| formula | space group | theory | result |
|---|---|---|---|
| PbTeO3 | P41 | r²SCAN | Pb c-axis RMS displacement at 298 K 0.112 Å; root mean square atomic displacement (Pb, ⊥ c, 298 K) 0.111 Å; Te c-axis RMS displacement at 298 K 0.094 Å; root mean square atomic displacement (Te, ⊥ c, 298 K) 0.092 Å; O c-axis RMS displacement at 298 K 0.125 Å; root mean square atomic displacement (O, ⊥ c, 298 K) 0.128 Å |
| HgGa4As4S | R3m | r²SCAN | S c-axis RMS displacement at 298 K 0.095 Å; root mean square atomic displacement (S, ⊥ c, 298 K) 0.120 Å |
| KAu(IO3)4 | P1 | r²SCAN | rms displacement u_rms of K along [100] at T = 298 K 0.137 Å; rms displacement of K along the b axis at 298 K 0.125 Å; K c-axis RMS displacement at 298 K 0.178 Å; rms displacement u_rms of Au along [100] at T = 298 K 0.113 Å; rms displacement of Au along the b axis at 298 K 0.099 Å; Au c-axis RMS displacement at 298 K 0.094 Å |
| SrAg2TiS4 | I222 | r²SCAN | rms displacement u_rms of Ti along [100] at T = 298 K 0.114 Å; rms displacement of Ti along the b axis at 298 K 0.114 Å; Ti c-axis RMS displacement at 298 K 0.110 Å; rms displacement u_rms of S along [100] at T = 298 K 0.123 Å; rms displacement of S along the b axis at 298 K 0.130 Å; S c-axis RMS displacement at 298 K 0.143 Å |
| BaAg2VS4 | I222 | r²SCAN | rms displacement u_rms of V along [100] at T = 298 K 0.137 Å; rms displacement of V along the b axis at 298 K 0.111 Å; V c-axis RMS displacement at 298 K 0.106 Å; rms displacement u_rms of S along [100] at T = 298 K 0.121 Å; rms displacement of S along the b axis at 298 K 0.135 Å; S c-axis RMS displacement at 298 K 0.136 Å |
| Ag2CdSiTe3S | Cm | r2SCAN+rVV10 | rms displacement u_rms of Ag along [100] at T = 298 K 0.198 Å; rms displacement of Ag along the b axis at 298 K 0.202 Å; Ag c-axis RMS displacement at 298 K 0.194 Å; rms displacement u_rms of Cd along [100] at T = 298 K 0.157 Å; rms displacement of Cd along the b axis at 298 K 0.147 Å; Cd c-axis RMS displacement at 298 K 0.167 Å |
| BaIrTeO6 | P312 | r²SCAN | O c-axis RMS displacement at 298 K 0.101 Å; root mean square atomic displacement (O, ⊥ c, 298 K) 0.094 Å |
| Co3Ir2 | C2/m | r²SCAN | rms displacement u_rms of Co along [100] at T = 298 K 0.066 Å; rms displacement of Co along the b axis at 298 K 0.068 Å; Co c-axis RMS displacement at 298 K 0.068 Å; rms displacement u_rms of Ir along [100] at T = 298 K 0.064 Å; rms displacement of Ir along the b axis at 298 K 0.061 Å; Ir c-axis RMS displacement at 298 K 0.060 Å |
| InAlVF6 | P312 | r2SCAN+U | In c-axis RMS displacement at 298 K 0.177 Å; root mean square atomic displacement (In, ⊥ c, 298 K) 0.174 Å; Al c-axis RMS displacement at 298 K 0.136 Å; root mean square atomic displacement (Al, ⊥ c, 298 K) 0.103 Å; V c-axis RMS displacement at 298 K 0.140 Å; root mean square atomic displacement (V, ⊥ c, 298 K) 0.102 Å |
| NiSeO2 | P1 | r2SCAN+U | rms displacement u_rms of Ni along [100] at T = 298 K 0.111 Å; rms displacement of Ni along the b axis at 298 K 0.097 Å; Ni c-axis RMS displacement at 298 K 0.088 Å; rms displacement u_rms of Se along [100] at T = 298 K 0.096 Å; rms displacement of Se along the b axis at 298 K 0.104 Å; Se c-axis RMS displacement at 298 K 0.092 Å |
| Y2MnO4(AsO4) | I-4m2 | r2SCAN+U | Y c-axis RMS displacement at 298 K 0.059 Å; root mean square atomic displacement (Y, ⊥ c, 298 K) 0.071 Å; Mn c-axis RMS displacement at 298 K 0.055 Å; root mean square atomic displacement (Mn, ⊥ c, 298 K) 0.070 Å; As c-axis RMS displacement at 298 K 0.053 Å; root mean square atomic displacement (As, ⊥ c, 298 K) 0.068 Å |
| MnGa2Se2S2 | P1 | r²SCAN | rms displacement u_rms of Mn along [100] at T = 298 K 0.110 Å; rms displacement of Mn along the b axis at 298 K 0.110 Å; Mn c-axis RMS displacement at 298 K 0.119 Å; rms displacement u_rms of Ga along [100] at T = 298 K 0.106 Å; rms displacement of Ga along the b axis at 298 K 0.105 Å; Ga c-axis RMS displacement at 298 K 0.100 Å |
| Cu4In3AlSe8 | P1 | r²SCAN | rms displacement u_rms of Al along [100] at T = 298 K 0.101 Å; rms displacement of Al along the b axis at 298 K 0.100 Å; Al c-axis RMS displacement at 298 K 0.102 Å; rms displacement u_rms of Se along [100] at T = 298 K 0.103 Å; rms displacement of Se along the b axis at 298 K 0.104 Å; Se c-axis RMS displacement at 298 K 0.104 Å |
| Zn2Sn2Sb3As | C2 | r2SCAN+rVV10 | rms displacement u_rms of Sb along [100] at T = 298 K 0.106 Å; rms displacement of Sb along the b axis at 298 K 0.106 Å; Sb c-axis RMS displacement at 298 K 0.105 Å; rms displacement u_rms of As along [100] at T = 298 K 0.103 Å; rms displacement of As along the b axis at 298 K 0.104 Å; As c-axis RMS displacement at 298 K 0.104 Å |
| Ba2ScGaS5 | Cmc21 | r2SCAN+rVV10 | rms displacement u_rms of Ba along [100] at T = 298 K 0.085 Å; rms displacement of Ba along the b axis at 298 K 0.108 Å; Ba c-axis RMS displacement at 298 K 0.106 Å; rms displacement u_rms of Sc along [100] at T = 298 K 0.086 Å; rms displacement of Sc along the b axis at 298 K 0.095 Å; Sc c-axis RMS displacement at 298 K 0.094 Å |
| yttrium titanium oxysulfide | I4/mmm | r²SCAN | Y c-axis RMS displacement at 298 K 0.078 Å; root mean square atomic displacement (Y, ⊥ c, 298 K) 0.063 Å; Ti c-axis RMS displacement at 298 K 0.065 Å; root mean square atomic displacement (Ti, ⊥ c, 298 K) 0.063 Å; O c-axis RMS displacement at 298 K 0.082 Å; root mean square atomic displacement (O, ⊥ c, 298 K) 0.083 Å |
| InSbSe | Cm | r2SCAN+rVV10 | rms displacement u_rms of Se along [100] at T = 298 K 0.143 Å; rms displacement of Se along the b axis at 298 K 0.108 Å; Se c-axis RMS displacement at 298 K 0.131 Å |
| Ag2TeSe2S | Cc | r2SCAN+rVV10 | rms displacement u_rms of Ag along [100] at T = 298 K 0.183 Å; rms displacement of Ag along the b axis at 298 K 0.171 Å; Ag c-axis RMS displacement at 298 K 0.203 Å; rms displacement u_rms of Te along [100] at T = 298 K 0.128 Å; rms displacement of Te along the b axis at 298 K 0.117 Å; Te c-axis RMS displacement at 298 K 0.136 Å |
| Cu2Ga2Se3S | C2 | r²SCAN | rms displacement u_rms of Se along [100] at T = 298 K 0.094 Å; rms displacement of Se along the b axis at 298 K 0.092 Å; Se c-axis RMS displacement at 298 K 0.091 Å; rms displacement u_rms of S along [100] at T = 298 K 0.089 Å; rms displacement of S along the b axis at 298 K 0.092 Å; S c-axis RMS displacement at 298 K 0.093 Å |
| zinc titanium nitride | Pna21 | r²SCAN | rms displacement u_rms of N along [100] at T = 298 K 0.074 Å; rms displacement of N along the b axis at 298 K 0.073 Å; N c-axis RMS displacement at 298 K 0.078 Å |
| Se2S | P21 | r2SCAN+rVV10 | rms displacement u_rms of Se along [100] at T = 298 K 0.155 Å; rms displacement of Se along the b axis at 298 K 0.161 Å; Se c-axis RMS displacement at 298 K 0.114 Å; rms displacement u_rms of S along [100] at T = 298 K 0.173 Å; rms displacement of S along the b axis at 298 K 0.155 Å; S c-axis RMS displacement at 298 K 0.114 Å |
| C2H6KN4O4P | Fdd2 | r2SCAN+rVV10 | rms displacement u_rms of K along [100] at T = 298 K 0.141 Å; rms displacement of K along the b axis at 298 K 0.160 Å; K c-axis RMS displacement at 298 K 0.146 Å; rms displacement u_rms of C along [100] at T = 298 K 0.115 Å; rms displacement of C along the b axis at 298 K 0.107 Å; C c-axis RMS displacement at 298 K 0.124 Å |
| AgCuGa2Te2Se2 | C2 | r2SCAN+rVV10 | rms displacement u_rms of Ag along [100] at T = 298 K 0.157 Å; rms displacement of Ag along the b axis at 298 K 0.155 Å; Ag c-axis RMS displacement at 298 K 0.165 Å; rms displacement u_rms of Cu along [100] at T = 298 K 0.150 Å; rms displacement of Cu along the b axis at 298 K 0.140 Å; Cu c-axis RMS displacement at 298 K 0.148 Å |
| Li2VO2(PO4) | Pna21 | r²SCAN | rms displacement u_rms of P along [100] at T = 298 K 0.078 Å; rms displacement of P along the b axis at 298 K 0.064 Å; P c-axis RMS displacement at 298 K 0.070 Å; rms displacement u_rms of O along [100] at T = 298 K 0.096 Å; rms displacement of O along the b axis at 298 K 0.086 Å; O c-axis RMS displacement at 298 K 0.090 Å |
| InGaSiF6 | P3m1 | r²SCAN | In c-axis RMS displacement at 298 K 0.227 Å; root mean square atomic displacement (In, ⊥ c, 298 K) 0.281 Å; Ga c-axis RMS displacement at 298 K 0.238 Å; root mean square atomic displacement (Ga, ⊥ c, 298 K) 0.266 Å; Si c-axis RMS displacement at 298 K 0.209 Å; root mean square atomic displacement (Si, ⊥ c, 298 K) 0.158 Å |
| Ag2HgGeS4 | Pc | r²SCAN | rms displacement u_rms of Ge along [100] at T = 298 K 0.106 Å; rms displacement of Ge along the b axis at 298 K 0.108 Å; Ge c-axis RMS displacement at 298 K 0.109 Å; rms displacement u_rms of S along [100] at T = 298 K 0.129 Å; rms displacement of S along the b axis at 298 K 0.141 Å; S c-axis RMS displacement at 298 K 0.133 Å |
| AgMg3(CO3)4 | C2 | r²SCAN | rms displacement u_rms of Ag along [100] at T = 298 K 0.089 Å; rms displacement of Ag along the b axis at 298 K 0.099 Å; Ag c-axis RMS displacement at 298 K 0.083 Å; rms displacement u_rms of Mg along [100] at T = 298 K 0.078 Å; rms displacement of Mg along the b axis at 298 K 0.075 Å; Mg c-axis RMS displacement at 298 K 0.076 Å |
| CuZnW2O8 | P1 | r²SCAN | rms displacement u_rms of Cu along [100] at T = 298 K 0.079 Å; rms displacement of Cu along the b axis at 298 K 0.072 Å; Cu c-axis RMS displacement at 298 K 0.087 Å; rms displacement u_rms of Zn along [100] at T = 298 K 0.080 Å; rms displacement of Zn along the b axis at 298 K 0.076 Å; Zn c-axis RMS displacement at 298 K 0.100 Å |
| BaLaZnNbO6 | P1 | r²SCAN | rms displacement u_rms of O along [100] at T = 298 K 0.093 Å; rms displacement of O along the b axis at 298 K 0.095 Å; O c-axis RMS displacement at 298 K 0.094 Å |
| Ag2HgSiTe2Se2 | C2 | r2SCAN+rVV10 | rms displacement u_rms of Si along [100] at T = 298 K 0.117 Å; rms displacement of Si along the b axis at 298 K 0.114 Å; Si c-axis RMS displacement at 298 K 0.117 Å; rms displacement u_rms of Te along [100] at T = 298 K 0.150 Å; rms displacement of Te along the b axis at 298 K 0.159 Å; Te c-axis RMS displacement at 298 K 0.168 Å |
| Ag2TeS3 | Cc | r²SCAN | rms displacement u_rms of S along [100] at T = 298 K 0.136 Å; rms displacement of S along the b axis at 298 K 0.130 Å; S c-axis RMS displacement at 298 K 0.157 Å |
| ZnSnSbP | Cc | r2SCAN+rVV10 | rms displacement u_rms of Zn along [100] at T = 298 K 0.112 Å; rms displacement of Zn along the b axis at 298 K 0.113 Å; Zn c-axis RMS displacement at 298 K 0.113 Å; rms displacement u_rms of Sn along [100] at T = 298 K 0.099 Å; rms displacement of Sn along the b axis at 298 K 0.099 Å; Sn c-axis RMS displacement at 298 K 0.096 Å |